Computed values

Crystal; Symmetry; Case; Functional; V/N [Å3/atom]
BeMnS2; I-42d; at 4.5 GPa; DFT-r2SCAN; 16.6
trigonal InGa4AlN6; P3; [0001] axis strained uniaxially by -1.5%; GFN1-xTB (tight binding); 13.3